{"formula": "Sc/Ta co-doped orthorhombic Pbcn HfO2 with 6.25% Sc and 6.25% Ta on the cation sites", "case": "stress-free, one quasi-random Hf28Sc2Ta2O64 cell", "xc": "r2SCAN+rVV10", "remark": "not checked against measurements", "total energy difference with respect to the polar Pca2_1 polymorph [meV per formula unit]": 53.8}
{"formula": "the reaction SiH2SiH2* → 2 SiH2* on Si-terminated TaSi2(10-12)", "xc": "harmonic transition-state theory on optB88-vdW//rev-vdW-DF2", "remark": "the same calculation in rev-vdW-DF2 missed its lab check on barriers; an adsorbate has partly split", "log10 of the forward rate coefficient in s⁻¹ at 200 °C": 9.5, "log10 of the forward rate coefficient in s⁻¹ at 300 °C": 10.0, "log10 of the forward rate coefficient in s⁻¹ at 400 °C": 10.3}
{"formula": "wurtzite Al0.67Sc0.33N with Y on 16.7% of the cation sites", "case": "stress-free, one quasi-random Al24Sc16Y8N48 cell", "xc": "DFT-PBEsol", "remark": "not checked against measurements", "a [Å]": 3.413, "unit-cell dimension along the c axis [Å]": 4.954}
{"formula": "amorphous Ga-Zn oxide (Ga:Zn = 5:1)", "case": "O atom (bonded to 3 Ga at 1.80 to 2.09 Å), defect-free, quenched sample 2", "xc": "HSE06 on r2SCAN geometries", "remark": "such values missed their lab check; a learned potential made the glass", "¹⁷O quadrupole coupling C_Q (eQV_zz/h) [MHz]": 6.23}
{"formula": "a-InGaZnO4 (cooling rate 270 K/ps)", "case": "Zn atom (bonded to 5 O at 1.95 to 2.31 Å), defect-free, quenched sample 7", "xc": "HSE06 on r2SCAN geometries", "remark": "such values missed their lab check; a learned potential made the glass", "⁶⁷Zn C_Q [MHz]": -13.9}
{"formula": "cleavage of hydrogen from surface-bound C2H5, with C2H4 and H both staying adsorbed, on C54-TiSi2(111) terminated by silicon", "xc": "r2SCAN+rVV10//rev-vdW-DF2", "remark": "the same calculation in rev-vdW-DF2 missed its lab check", "barrier height from the adsorbed reactant to the transition state [eV]": 1.46}
{"formula": "gaseous SiPhCl2", "case": "name: dichloro(phenyl)silicon", "xc": "binary-encounter-Bethe (BEB) theory on Hartree-Fock orbitals with an ωB97M-V threshold", "remark": "not checked against measurements", "kiz (Maxwellian, Te = 2 eV) [m³/s]": 6.5e-16, "kiz (Maxwellian, Te = 3 eV) [m³/s]": 4.6e-15, "kiz (Maxwellian, Te = 5 eV) [m³/s]": 2.8e-14, "kiz (Maxwellian, Te = 10 eV) [m³/s]": 1.5e-13}
{"formula": "Cu(iPr-amd) adsorbed on Al-terminated θ-CuAl2(001) precovered with 3.8 CH3 per nm²", "case": "1.83 nm² cell, iPr-amd: N,N'-diisopropylacetamidinate", "xc": "RPBE//rev-vdW-DF2", "remark": "the same calculation in rev-vdW-DF2 missed its lab check on clean surfaces; the surface itself rearranges; the layer rearranges into a lower form than its reference; the search may have missed a lower arrangement of the layer", "binding energy to the surface (negative if bound) [eV]": -2.46, "shift in adsorption energy vs. the clean surface (positive if weaker) [eV]": 0.41}
{"formula": "the product complex of the gas-phase ligand exchange MoO2F2 + AlH3 → MoH(O)2F + AlH2F", "case": "singlet", "xc": "ωB97X-D3(BJ)", "separation of the aluminum and fluorine atoms between which the reaction forms a bond [Å]": 1.65, "Mayer bond index of the Al-F bond that the reaction creates": 1.09}
{"formula": "ionic dissociation of C2H8O7P2 in liquid H2O yielding C2H7O7P2⁻ + H⁺", "case": "ligand, in any protonation state: 1-hydroxyethane-1,1-diphosphonate", "xc": "PBE0-D3(BJ)/SMD//B3LYP-D4 with no outer waters and a literature proton hydration energy", "remark": "the same calculation in ωB97M-V/SMD missed its lab check; the method's mean absolute error on like measurements is 3.8 log units", "−log Ka at 25 °C": -1.5}
{"formula": "the gas-phase ion-pair formation e⁻ + Hf(NMe2)(OMe) → Hf(NMe2)⁺ + OCH3⁻ + e⁻", "xc": "CCSD(T)//ωB97X-D3(BJ)", "remark": "not checked against measurements; spin-contaminated", "0 K thermochemical threshold energy [eV]": 9.66}
{"formula": "CH4 on β-Si3N4(0001) with 6.0 F and 6.0 NH per nm²", "case": "coverage 0.67 per nm², intact", "xc": "rev-vdW-DF2//r2SCAN+rVV10", "remark": "not checked against measurements", "ΔE_ads (negative means binding) [eV]": -0.14}
{"formula": "amorphous indium zinc oxide with an atomic In:Zn ratio of 1:3", "case": "O atom (neighbours Zn at 1.86 Å (which has 4 O), Zn at 1.91 Å (4 O), Zn at 1.98 Å (4 O); 3.08 Å from the defect) at an O vacancy holding one H (charge +1; as H on metal; the missing O was bonded to 1 In and 3 Zn; nearest metals Zn at 1.9 Å, In at 2.1 Å, Zn at 2.3 Å, Zn at 2.8 Å and Zn at 3.2 Å)", "xc": "DFT-r2SCAN", "remark": "such values missed their lab check; a learned potential made the glass", "¹⁷O quadrupole coupling C_Q (eQV_zz/h) [MHz]": -4.06, "quadrupolar asymmetry": 0.77}
{"formula": "COOH on β-Mo2N(001) with both Mo and N atoms in the terminating layer", "xc": "RPBE//rev-vdW-DF2", "remark": "the same calculation in rev-vdW-DF2 missed its lab check", "formation energy taking H2O(g), CH4(g) and H2(g) as reference states [eV]": 1.47}
{"formula": "O vacancy near the interface of monoclinic HfO2(001) on amorphous SiO2", "case": "5.9 Å into the monoclinic HfO2 from interface 1, at a site bonded to 3 Hf", "xc": "DFT-HSE06", "remark": "one site in one model; shallow levels aren't counted", "lowest-energy charge state with the Fermi level at the valence-band maximum of monoclinic HfO2 [e]": 2, "q_stable (EF at CBM of m-HfO2) [e]": -2}
{"formula": "dissociation of MoF2 into MoF and F in the gas phase", "xc": "ωB97M-V//ωB97X-D3(BJ)", "remark": "not checked against measurements", "bond cleavage energy at 0 K [eV]": 5.26}
{"formula": "splitting of CoI(g) into atomic cobalt and atomic iodine", "xc": "r2SCAN-D4//ωB97X-D3(BJ)", "remark": "not checked against measurements; includes a large, rough spin-orbit shift", "bond cleavage energy at 0 K [eV]": 2.80}
{"formula": "Ni-site Zn at the (110) twin boundary in NiSi (MnP structure type)", "case": "one solute atom per 0.68 nm²", "xc": "DFT-r2SCAN", "remark": "not checked against measurements; the fracture surfaces are metastable", "Δ(2γ_int) per solute atom in the Rice-Wang model, solute at its most stable site on either fracture surface (negative = embrittling) [eV]": -1.27, "ΔW_sep per unit area with the solute on its preferred fracture surface, at the most stable site [J/m²]": -0.30, "ΔE_seg,surf vs substitutional site in bulk NiSi, most stable site on either fracture surface, negative if bound [eV]": -1.82}
{"formula": "the reaction CH3O* → HCHO* + H* on Ir(211)", "xc": "harmonic transition-state theory on r2SCAN+rVV10//rev-vdW-DF2", "remark": "the same calculation in rev-vdW-DF2 missed its lab check on barriers", "log10 of the forward rate coefficient in s⁻¹ at 200 °C": 9.7, "log10 of the forward rate coefficient in s⁻¹ at 300 °C": 10.3, "log10 of the forward rate coefficient in s⁻¹ at 400 °C": 10.6, "300 °C reverse rate constant per site at unit coverages, log10(k/s⁻¹)": 4.4}
{"formula": "RuCpEt(CO)2 adsorbed on bare Cu2O(111)", "case": "coverage 0.81 per nm², intact", "xc": "rev-vdW-DF2//r2SCAN+rVV10", "remark": "not checked against measurements; the surface is metastable, as it has a lower form", "ΔE_ads (negative means binding) [eV]": -1.15}
{"formula": "slab of Al0.25Ga0.75N with Si3N4-covered polar faces", "case": "model's only Ga atom bonded to three N and one H in the Al0.25Ga0.75N in a stack", "xc": "PBEsol on HSE06 geometries", "remark": "atoms' shifts narrowly missed their lab check; one small model of the interface", "initial-state Ga 2p binding-energy shift (relative to the mean line inside the Al0.25Ga0.75N) [eV]": -0.03}
{"formula": "oxygen vacancy with incorporated nitrogen near the interface between amorphous Al2O3 and the amorphous In3GaZn2O8 beneath it", "case": "0.4 Å into the amorphous Al2O3 from interface 2", "xc": "HISS", "remark": "one site in one model; a nearby site is lower; a lower state of another sort isn't counted; includes a wider rearrangement of the stack; a lower structure may be missing; not checked against measurements", "nitrogen binding energy (positive when bound, relative to the free atom) for a charge-conserving reaction at q = +2 [eV]": 3.01, "detachment energy of nitrogen as a free atom when the Fermi level lies at the valence band edge of amorphous In3GaZn2O8 [eV]": 6.62, "Eb(N) at EF = midgap of a-In3GaZn2O8 (vs. free N atom, Eb > 0 means bound) [eV]": 3.43, "binding energy Eb referenced to an isolated N atom, positive for a bound state, for the Fermi level at the conduction band minimum of amorphous In3GaZn2O8 [eV]": 5.34}
{"formula": "Rh", "sg": "Fm-3m", "case": "coherent twin boundary on (111), under 2% compressive biaxial strain in the plane", "xc": "RPBE on r2SCAN geometries", "remark": "not checked against measurements", "fault energy per unit area [mJ/m²]": 100}
{"formula": "Ta-substituted 2H-MoTe2 (P63/mmc, 12.5% of the Mo sublattice, 1.6×10²¹ dopants/cm³)", "case": "bulk layered crystal, periodic array of neutral dopants, at the undoped r2SCAN+rVV10 lattice, no spin-orbit coupling", "xc": "HSE06 on r2SCAN+rVV10 geometries", "remark": "not checked against measurements", "atom-projected weight of Ta at the conduction band edge EC [%]": 2.9, "difference in conduction band edge energy between spin channels (minority minus majority) [eV]": 0.022}